DFT results

W2V2Ge3Si5 in Pm by r2SCAN meta-GGA -> volume 13.7 Å³/atom
orthorhombic Si4TaTi2Zr in Pmmm, #47, at 6 GPa by DFT (PBEsol) -> lattice constant a 3.599 Å, lattice constant b 4.342 Å, lattice constant c 7.539 Å, density 6.768 g/cm³, mean distance to the nearest neighbour 2.590 Å, shortest distance from Si to its first shell of neighbours 2.574 Å
monoclinic Al6NbTa in C2/m, #12, at 8 GPa by DFT-LDA -> density of states within about 0.2 eV of the Fermi level 0.125 states/eV per atom
tetragonal InN2Sc in P4/mmm, #123 by LAK -> calculated band gap 1.26 eV